Simulation summary

Compound  Symmetry  Functional  Result
MgGaB4  P6/mmm  HSE  density of states within about 0.2 eV of the Fermi level 0.099 states/eV per atom
LaMgHfAs3  P21/m  r²SCAN  volume 24 Å³/atom